At the transition-state theory on r²SCAN+rVV10 level, the reaction Ru(C6H6)(chd·H)* + H2 → RuH(C6H6)* + chd·H2 on amorphous HfO2 with 6.7 OH per nm², carrying the product of O-H* + Ru(C6H6)(chd) → O-Ru(C6H6)(chd·H)* (1.19 nm² cell, gas at 10 Pa) (remark: not checked against measurements; a lower path may exist; one patch of a glass that a learned potential made; other bonds change too) shows an activation energy for reaction out of the adsorbed state from the Arrhenius equation at 250 °C of 0.83 eV, a log10 of the forward prefactor in s⁻¹ at 250 °C, with the adsorbed state as the initial state of 11.1, a log10 of the first-order rate constant for reaction of the adsorbed species, in s⁻¹, at 250 °C of 3.1, a log10 of the rate constant of the reverse reaction in s⁻¹ at 250 °C of 9.8 and a log10 of the reactive sticking coefficient at 250 °C of -9.2. At the transition-state theory on ωB97M-V//r²SCAN+rVV10 level, the reaction Cl* + HfCp(NMe2)3 → NMe2* + Hf(C5H5)Cl(NMe2)2 (HfCp(NMe2)3 = (cyclopentadienyl)tris(dimethylamido)hafnium) on α-cristobalite SiO2(101) with 4.9 Cl per nm² (1.63 nm² cell, gas at 10 Pa) (remark: r2SCAN+rVV10 missed its lab check on sticking probabilities; a lower path may exist) shows an activation energy for reaction out of the adsorbed state from the Arrhenius equation at 250 °C of 0.83 eV, a log10 of the first-order rate constant for reaction of the adsorbed species, in s⁻¹, at 250 °C of 2.5, a log10 of the rate constant of the reverse reaction in s⁻¹ at 250 °C of -5.5 and a log10 of the reactive sticking coefficient at 250 °C of -9.9.